Relaxed structures from a DFT study of Fe on Al's site at the Al core of the 90° Shockley partial in AlAs (F-43m)

They can include metastable forms and reference structures, such as a clean host or a free molecule. Learned potentials proposed many of the starting structures, and made any amorphous part.

The defect in the dipole's cell (Al287As288Fe, charge +2, net moment 3 μB), relaxed in r2SCAN:
576
Lattice="19.6482 -19.728 0.0167 22.0094 19.728 -0.0284 0 0 16.0645" pbc="T T T"
As 15.687 -13.565 0.014
As 22.642 -13.549 0.011
Al 18.011 -12.735 0.013
Al 24.929 -12.69 0.011
As 10.992 -10.282 0.022
As 17.981 -10.272 0.011
As 24.903 -10.243 0.008
Al 13.325 -9.439 0.011
Al 20.302 -9.448 0.008
Al 27.211 -9.438 0.005
As 13.363 -6.959 0.003
As 20.34 -6.985 0.006
As 27.232 -6.986 0.006
Al 15.713 -6.156 0.008
Al 22.658 -6.155 0.004
Al 29.543 -6.203 0.023
Al 8.673 -6.091 0.007
As 15.823 -3.693 0.011
As 22.784 -3.692 -0.002
As 29.61 -3.737 0.016
Al 3.849 -2.868 0.003
Al 18.184 -2.879 0.004
As 18.475 -0.426 0.025
Al 1.135 0.426 0.005
Al 20.824 0.422 -0.002
As 35.484 2.827 0.009
As 21.15 2.871 -0.003
Al 16.548 3.677 -0.009
Al 23.492 3.715 -0.006
Al 37.811 3.702 -0.013
As 16.688 6.133 0.002
As 30.647 6.109 0.038
As 23.62 6.175 -0.001
Al 18.999 6.967 -0.002
Al 25.956 6.994 0.004
Al 32.988 6.956 0.003
As 12.162 9.442 -0.007
As 19.05 9.427 0.005
As 26.01 9.464 -0.001
Al 14.464 10.228 0.029
Al 21.355 10.269 -0.005
Al 28.343 10.294 0.011
As 21.333 12.734 -0.009
As 28.349 12.777 -0.009
Al 16.733 13.486 -0.003
Al 23.643 13.563 -0.014
Al 18.904 16.829 -0.023
As 3.491 -0.415 0.052
Al 30.628 3.627 0.097
As 14.44 12.673 0.075
Al 31.93 -3.015 0.23
As 32.488 -0.607 0.744
As 34.793 -0.618 1.748
As 28.842 -0.469 1.938
Al 24.334 0.431 1.933
As 16.998 -16.847 2.013
Al 19.309 -16.013 2.018
As 19.183 -13.558 2.018
As 26.083 -13.511 2.011
Al 14.481 -12.773 2.022
Al 21.49 -12.729 2.017
As 14.478 -10.291 2.02
As 21.456 -10.272 2.013
As 28.342 -10.256 2.012
Al 16.813 -9.455 2.02
Al 30.658 -9.506 2.012
Al 9.827 -9.427 2.03
Al 23.76 -9.44 2.015
As 30.649 -7.075 2.016
As 16.855 -6.983 2.023
As 23.791 -6.984 2.009
As 9.846 -6.932 2.02
Al 19.193 -6.164 2.015
Al 26.099 -6.174 2.009
Al 12.187 -6.087 1.994
As 5.082 -3.661 2.014
As 19.316 -3.7 2.017
As 26.194 -3.713 1.999
As 12.23 -3.596 1.962
Al 35.162 -3.049 2.017
Al 7.43 -2.852 2.015
Al 21.656 -2.863 2.002
Al 28.502 -2.928 2.015
Al 14.631 -2.846 1.996
As 7.145 -0.376 2.01
As 14.85 -0.386 1.958
As 21.971 -0.411 1.984
Al 17.27 0.415 1.988
Al 39.354 0.431 1.969
Al 4.674 0.478 2.004
Fe 10.036 0.498 1.969
As 4.264 2.902 2.001
As 10.853 2.852 1.957
As 17.665 2.853 1.996
As 24.664 2.878 1.988
Al 34.202 3.577 2.02
Al 13.113 3.727 1.991
Al 19.999 3.692 1.995
Al 27.04 3.679 1.999
Al 6.527 3.777 1.982
As 27.127 6.147 2.006
As 34.15 6.072 2.003
As 13.252 6.176 1.999
As 20.14 6.151 2.004
Al 8.726 7.038 1.985
Al 15.563 6.961 2.009
Al 22.459 6.993 2.003
Al 29.477 6.951 2.047
As 15.601 9.41 2.029
As 29.511 9.439 2.02
As 22.516 9.458 2.004
Al 17.9 10.241 2.012
Al 24.838 10.287 2.003
As 17.876 12.699 2.014
As 24.83 12.758 1.995
Al 20.168 13.543 1.999
Al 27.155 13.589 1.996
As 20.064 16.005 1.985
Al 22.353 16.848 1.979
As 22.04 19.306 1.983
Al 32.942 -6.3 2.124
As 31.763 2.78 2.153
As 32.9 -3.865 2.268
Al 31.076 0.412 2.473
As 38.146 -0.425 3.918
As 11.306 -0.337 3.919
Al 27.686 0.417 3.892
Al 35.759 0.414 3.885
Al 9.899 3.833 3.944
As 20.472 -16.852 4.021
Al 22.762 -16.009 4.032
As 15.685 -13.574 4.024
As 22.64 -13.558 4.025
Al 18.01 -12.743 4.023
Al 24.931 -12.724 4.025
As 10.991 -10.292 4.034
As 17.984 -10.282 4.021
As 24.89 -10.278 4.022
Al 20.304 -9.455 4.021
Al 27.189 -9.474 4.019
Al 13.318 -9.428 4.023
As 20.344 -6.994 4.016
As 27.188 -7.039 4.018
As 13.343 -6.937 4.014
Al 29.505 -6.329 4.024
Al 22.659 -6.159 4.014
Al 8.675 -6.089 4.033
Al 15.694 -6.128 4.024
As 29.494 -3.912 4.006
As 36.303 -3.771 4.045
As 15.778 -3.651 4.029
As 22.78 -3.7 4.005
As 8.684 -3.583 4.033
Al 3.842 -2.874 4.016
Al 18.156 -2.862 4.014
Al 25.098 -2.873 4.002
Al 11.093 -2.809 4.02
As 3.552 -0.412 3.993
As 18.41 -0.405 4.007
As 25.377 -0.418 3.969
Al 1.191 0.428 3.989
Al 20.805 0.422 3.988
Al 13.786 0.464 3.991
Al 8.092 0.631 4.001
As 28.197 2.839 4.028
As 14.242 2.888 3.989
As 21.149 2.869 3.994
As 35.463 2.854 4.007
As 7.622 3.011 4.032
Al 16.567 3.691 4.008
Al 23.494 3.704 3.993
Al 37.809 3.694 3.986
As 16.692 6.146 4.019
As 23.621 6.167 4.004
As 9.858 6.261 4.008
Al 32.988 6.944 4.018
Al 12.159 7.031 4.005
Al 19.003 6.971 4.012
Al 25.956 6.989 4.01
As 19.051 9.428 4.016
As 12.154 9.463 4.016
As 26.01 9.461 4.009
Al 14.471 10.213 4.044
Al 21.356 10.27 4.012
Al 28.342 10.292 4.021
As 21.333 12.733 4.006
As 28.35 12.779 4.007
Al 16.734 13.5 4.029
Al 23.642 13.561 4.001
As 23.541 16.025 3.987
Al 18.903 16.849 3.983
Al 30.614 3.621 4.148
As 30.641 6.102 4.08
As 14.458 12.648 4.089
Al 31.706 -3.039 4.27
As 31.183 -0.621 4.803
As 28.866 -0.614 5.774
As 34.822 -0.481 5.925
Al 39.342 0.42 5.93
As 16.979 -16.857 6.021
Al 19.298 -16.026 6.027
As 19.175 -13.569 6.032
As 26.074 -13.518 6.042
Al 14.517 -12.738 6.034
Al 21.483 -12.739 6.034
As 14.496 -10.268 6.025
As 21.447 -10.281 6.031
As 28.34 -10.249 6.031
Al 30.654 -9.489 6.046
Al 9.827 -9.439 6.045
Al 16.827 -9.446 6.026
Al 23.751 -9.45 6.027
As 16.868 -6.98 6.015
As 23.776 -6.997 6.025
As 9.84 -6.947 6.043
Al 19.202 -6.16 6.018
Al 26.084 -6.2 6.026
Al 12.185 -6.108 6.038
As 26.155 -3.75 6.02
As 5.043 -3.69 6.028
As 19.326 -3.699 6.005
Al 28.467 -3.034 6.003
Al 7.367 -2.854 6.021
Al 21.663 -2.862 6.009
Al 35.141 -2.945 6.035
As 7.029 -0.383 5.983
As 21.964 -0.409 5.985
Al 4.65 0.438 6
Al 17.269 0.429 6.029
Al 24.303 0.442 5.983
As 4.247 2.877 6.023
As 17.698 2.865 6.009
As 24.644 2.887 6.007
As 10.965 3.018 6.022
Al 20.025 3.695 6.006
Al 27.007 3.698 6.011
Al 13.278 3.798 6.029
As 13.286 6.229 6.016
As 20.152 6.157 6.017
As 27.115 6.161 6.024
As 34.198 6.151 6.025
Al 8.712 7.043 6.014
Al 15.598 6.994 6.036
Al 22.469 6.99 6.014
As 29.503 9.446 6.035
As 22.517 9.454 6.018
Al 17.917 10.248 6.027
Al 24.836 10.276 6.018
As 17.893 12.697 6.026
As 24.816 12.744 6.011
Al 20.177 13.558 6.012
Al 27.137 13.567 6.013
As 20.069 16.022 5.993
Al 22.362 16.858 5.994
As 22.064 19.318 5.961
As 30.649 -7.053 6.052
Al 32.953 -6.293 6.109
As 12.231 -3.612 6.054
Al 14.629 -2.807 6.055
As 14.827 -0.336 6.095
Al 10.993 0.616 6.095
Al 34.28 3.688 6.05
Al 6.5 3.768 6.06
Al 29.462 6.968 6.064
As 15.615 9.436 6.054
As 32.92 -3.853 6.195
As 31.943 2.831 6.172
Al 32.603 0.454 6.485
As 25.52 -0.406 7.938
Al 27.914 0.424 7.907
Al 35.988 0.395 7.883
As 20.457 -16.858 8.035
Al 22.747 -16.019 8.046
As 15.688 -13.569 8.043
As 22.641 -13.56 8.04
Al 18.013 -12.739 8.042
Al 24.923 -12.693 8.039
As 17.982 -10.275 8.037
As 24.901 -10.244 8.035
Al 13.327 -9.453 8.038
Al 20.302 -9.447 8.037
Al 27.205 -9.43 8.034
As 13.371 -6.978 8.02
As 20.341 -6.984 8.031
As 27.23 -6.98 8.037
Al 15.717 -6.158 8.024
Al 22.658 -6.15 8.03
As 36.3 -3.79 8.023
As 15.84 -3.694 8.006
As 22.783 -3.686 8.021
As 29.61 -3.736 8.049
Al 3.849 -2.865 8.045
Al 10.868 -2.894 8.009
Al 18.199 -2.869 8.016
Al 25.106 -2.854 8.019
As 10.165 -0.505 8.024
As 3.572 -0.403 8.044
As 18.514 -0.42 7.973
As 38.303 -0.432 7.972
Al 1.19 0.422 8.014
Al 20.849 0.427 7.985
As 35.486 2.826 8.04
As 7.634 2.906 8.044
As 21.164 2.876 8.015
As 28.223 2.861 8
As 14.401 3.037 8.037
Al 23.499 3.714 8.017
Al 37.815 3.699 8.017
Al 9.875 3.828 8.05
Al 16.688 3.775 8.034
As 16.752 6.212 8.042
As 23.619 6.172 8.026
As 9.851 6.255 8.017
Al 12.162 7.02 8.032
Al 19.05 7.013 8.032
Al 25.952 6.982 8.034
Al 32.986 6.952 8.037
As 25.995 9.447 8.031
As 12.159 9.45 8.03
As 19.073 9.463 8.038
Al 21.374 10.29 8.028
Al 28.324 10.261 8.044
As 28.303 12.73 8.029
As 21.341 12.751 8.023
Al 16.736 13.491 8.029
Al 23.65 13.572 8.021
As 23.546 16.036 8.007
Al 18.911 16.832 8.007
As 10.99 -10.287 8.058
Al 8.614 -6.165 8.053
Al 29.544 -6.203 8.054
As 8.53 -3.703 8.056
Al 7.915 0.453 8.114
Al 30.625 3.626 8.129
As 30.644 6.107 8.07
Al 14.466 10.235 8.064
As 14.442 12.678 8.107
Al 31.931 -3.015 8.262
Al 13.938 0.648 8.253
As 32.489 -0.607 8.778
Al 11.667 0.649 9.534
As 34.796 -0.616 9.778
As 12.286 -3.622 9.937
As 16.999 -16.849 10.044
Al 19.309 -16.017 10.048
As 19.183 -13.56 10.048
As 26.064 -13.512 10.036
Al 21.489 -12.732 10.047
As 14.482 -10.297 10.049
As 21.453 -10.272 10.043
As 28.334 -10.243 10.039
Al 16.817 -9.459 10.046
Al 30.653 -9.5 10.048
Al 23.756 -9.434 10.042
As 30.648 -7.07 10.05
As 16.861 -6.988 10.04
As 23.786 -6.978 10.039
Al 19.196 -6.16 10.04
Al 26.095 -6.166 10.04
Al 12.204 -6.108 10.006
As 19.325 -3.695 10.033
As 26.189 -3.706 10.03
Al 35.165 -3.047 10.049
Al 21.663 -2.856 10.027
Al 28.499 -2.925 10.046
Al 14.714 -2.835 10.008
As 28.833 -0.466 9.969
As 15.247 -0.427 10.03
As 21.979 -0.402 9.998
Al 17.524 0.415 10.032
Al 24.338 0.434 9.958
Al 39.379 0.431 9.993
As 4.229 2.869 10.038
As 17.754 2.872 10.038
As 24.666 2.882 10.021
As 10.975 2.969 10.017
Al 20.058 3.71 10.037
Al 27.04 3.68 10.032
Al 6.476 3.772 10.024
Al 13.242 3.83 10.025
As 27.128 6.148 10.04
As 34.15 6.07 10.036
As 20.171 6.168 10.039
As 13.299 6.257 10.048
Al 22.481 7.002 10.039
Al 8.7 7.053 10.014
As 22.523 9.464 10.038
Al 17.919 10.265 10.047
Al 24.841 10.287 10.04
As 17.885 12.718 10.048
As 24.822 12.753 10.033
Al 20.177 13.556 10.034
Al 27.142 13.581 10.04
As 20.07 16.016 10.019
Al 22.36 16.855 10.016
As 22.077 19.315 10.001
Al 14.483 -12.778 10.053
Al 9.829 -9.426 10.069
As 9.85 -6.931 10.057
As 5.053 -3.679 10.062
Al 7.373 -2.81 10.094
Al 4.67 0.429 10.098
Al 34.202 3.575 10.052
Al 29.477 6.95 10.082
Al 15.61 7.008 10.05
As 15.62 9.448 10.066
As 29.512 9.437 10.054
Al 32.943 -6.298 10.158
As 7.04 -0.354 10.233
As 31.76 2.781 10.185
As 32.902 -3.862 10.301
Al 31.071 0.412 10.504
As 11.845 -0.411 11.766
As 38.156 -0.421 11.941
Al 27.678 0.419 11.928
Al 35.765 0.416 11.913
Al 24.919 -12.712 12.049
As 24.883 -10.267 12.049
Al 27.183 -9.466 12.049
As 20.34 -6.988 12.048
As 27.184 -7.031 12.049
As 13.356 -6.947 12.035
Al 22.656 -6.155 12.047
Al 15.71 -6.148 12.049
As 29.492 -3.908 12.038
As 15.822 -3.68 12.044
As 22.774 -3.693 12.04
Al 18.193 -2.862 12.045
Al 25.094 -2.869 12.037
Al 11.217 -2.786 11.984
As 25.366 -0.412 12.007
Al 1.179 0.426 12.046
Al 14.125 0.393 12.024
Al 20.888 0.424 12.048
As 14.313 2.868 12.006
As 21.177 2.877 12.049
As 35.465 2.855 12.039
As 7.57 3.004 12.036
Al 16.609 3.697 12.034
Al 23.512 3.712 12.037
Al 37.811 3.695 12.018
Al 9.839 3.843 12.012
As 23.634 6.176 12.044
As 9.851 6.274 12.007
Al 12.153 7.045 12.045
Al 19.022 6.979 12.045
Al 25.967 6.998 12.046
As 19.059 9.435 12.05
As 26.022 9.472 12.045
Al 21.362 10.273 12.046
As 21.333 12.735 12.042
As 28.373 12.8 12.04
Al 23.641 13.561 12.039
As 23.533 16.022 12.028
Al 18.904 16.852 12.017
As 20.457 -16.854 12.06
Al 22.748 -16.016 12.063
As 15.686 -13.572 12.058
As 22.633 -13.561 12.058
Al 18.011 -12.742 12.055
As 10.994 -10.292 12.069
As 17.983 -10.278 12.054
Al 20.303 -9.45 12.052
Al 13.324 -9.433 12.051
Al 29.503 -6.326 12.057
Al 8.698 -6.031 12.064
As 36.304 -3.767 12.079
As 8.741 -3.507 12.063
Al 3.83 -2.872 12.063
As 3.522 -0.414 12.086
As 18.543 -0.415 12.088
As 28.195 2.841 12.063
As 30.641 6.103 12.115
As 16.718 6.153 12.052
Al 32.989 6.944 12.051
As 12.153 9.476 12.053
Al 14.471 10.221 12.081
Al 28.355 10.31 12.054
As 14.459 12.654 12.124
Al 16.736 13.504 12.065
Al 30.613 3.621 12.182
Al 31.705 -3.037 12.302
Al 8.13 0.621 12.307
As 31.179 -0.62 12.834
Al 10.456 0.643 13.457
As 28.863 -0.613 13.807
Al 28.464 -3.033 14.036
As 34.823 -0.48 13.953
Al 24.312 0.443 14.04
Al 39.326 0.421 13.968
As 10.935 3.002 13.993
Al 6.48 3.806 14.034
Al 13.22 3.759 13.995
As 13.283 6.201 14.033
Al 8.711 7.05 14.023
As 24.826 12.747 14.045
Al 20.172 13.553 14.047
Al 27.148 13.579 14.043
As 20.061 16.017 14.029
Al 22.351 16.856 14.031
As 22.037 19.315 14.005
As 16.975 -16.855 14.059
Al 19.293 -16.022 14.065
As 19.173 -13.564 14.068
As 26.064 -13.487 14.067
Al 14.518 -12.733 14.068
Al 21.482 -12.735 14.065
As 14.495 -10.262 14.063
As 21.446 -10.277 14.063
As 28.338 -10.242 14.057
Al 30.652 -9.483 14.08
Al 9.832 -9.423 14.076
Al 16.828 -9.445 14.062
Al 23.75 -9.448 14.061
As 16.866 -6.98 14.059
As 23.773 -6.995 14.059
As 30.648 -7.048 14.086
As 9.858 -6.926 14.065
Al 32.952 -6.29 14.143
Al 19.201 -6.16 14.059
Al 26.082 -6.201 14.061
Al 12.208 -6.104 14.058
As 26.152 -3.75 14.054
As 5.066 -3.684 14.058
As 19.325 -3.699 14.057
As 12.289 -3.622 14.052
Al 21.664 -2.862 14.054
Al 35.14 -2.943 14.068
Al 7.39 -2.812 14.064
Al 14.682 -2.849 14.063
As 14.993 -0.402 14.145
As 21.979 -0.41 14.068
Al 4.597 0.436 14.122
Al 17.367 0.415 14.09
As 4.236 2.883 14.058
As 17.692 2.86 14.058
As 24.651 2.89 14.053
Al 20.02 3.696 14.053
Al 27.011 3.703 14.051
Al 34.281 3.689 14.082
As 20.151 6.155 14.056
As 27.12 6.167 14.061
As 34.2 6.151 14.057
Al 15.586 6.98 14.057
Al 22.469 6.991 14.052
Al 29.467 6.977 14.099
As 15.612 9.424 14.085
As 22.519 9.454 14.053
As 29.511 9.458 14.068
Al 17.912 10.239 14.059
Al 24.84 10.281 14.052
As 17.889 12.69 14.06
As 32.919 -3.85 14.228
As 6.926 -0.389 14.195
As 31.944 2.832 14.204
Al 32.602 0.455 14.515
As 11.042 -0.252 15.824
Al 27.921 0.423 15.945
Al 35.979 0.395 15.917
Al 11.027 -2.74 16.006
As 25.529 -0.411 15.985
As 38.29 -0.435 16.008
Al 13.643 0.488 16.027
As 14.212 2.89 16.044
As 28.228 2.861 16.035
As 7.626 2.973 16.022
Al 9.882 3.846 16.036
As 9.853 6.271 16.028
Al 12.162 7.009 16.046
As 23.544 16.027 16.038
As 20.46 -16.849 16.075
Al 22.752 -16.004 16.072
As 36.294 -3.795 16.056
As 8.661 -3.595 16.057
Al 25.107 -2.858 16.056
Al 8.181 0.586 16.057
